Computed values

TiSe2 (P6_3/mmc, #194), 2D slab, number of layers: 1
functional: DFT-LDA
N(E) within ~0.2 eV of EF: 0.322 states/eV per atom

SrCaZnAs2 (Cmc2_1, #36)
functional: DFT (PBEsol)
volume: 24.3 Å³ per atom

TiZr2Ga2 (P4/mbm, #127)
functional: PET-OMat-S (machine-learned potential)
compression modulus: 110 GPa

RbLaTl2Br6 (R3, #146), Se incorporated on the Br sublattice (2-fold site), doped with 16.7% selenium
functional: SCAN+rVV10
net spin magnetic moment per cell: 1 μ_B
highest spin moment of any atom: 0.345 μ_B